| Crystal | Symmetry | Functional | Result |
|---|---|---|---|
| NiAs-type manganese(II) telluride | - | r2SCAN+rVV10 | V$_{zz}$(Mn) -0.39 ×10²¹ V/m²; asymmetry parameter η of the Mn EFG tensor 0.00; abs(C$_{Q}$) for Mn 3.10 MHz; highest ν$_{NQR}$(Mn) 0.929 MHz; V$_{zz}$(Te) -4.04 ×10²¹ V/m²; asymmetry parameter η of the Te EFG tensor 0.00 |
| Cs1 F6 Fe2 | Pnma, #62 | r2SCAN+U | V$_{zz}$(Cs) 2.10 ×10²¹ V/m²; asymmetry parameter η of the Cs EFG tensor 0.03; abs(C$_{Q}$) for Cs 0.174 MHz; highest ν$_{NQR}$(Cs) 0.037 MHz |